First-principles data

SO2 (P42/mnm) / r2SCAN+D3(BJ) / computed band gap: 0.00 eV
ZrTiSi2 (Pmm2) / r2SCAN / computed band gap: 0.00 eV
cubic AgGaTe2 (silver gallium telluride) (No. 216) / mBEEF / computed band gap: 0.00 eV; vs experiment: AgGaTe2 (chalcopyrite, I-42d): band gap 1.31 eV (300 K, direct)
tetragonal SrAgTeF (No. 129) / r2SCANh / computed band gap: 2.54 eV
Hf2Ni4ZnGa (P312) / OFR2 / computed band gap: 0.00 eV
tetragonal Ag2CuAl2 (No. 139), on the lattice of Ag2CuIn2 / LDA / computed band gap: 0.00 eV
IrO3 (R-3c), +2% biaxial strain in the (11-20) plane, other dimensions held / LDA / computed band gap: 0.00 eV
triclinic C30H32N2O2 (No. 2), at 4 GPa / r2SCAN+D3(BJ) / computed band gap: 0.72 eV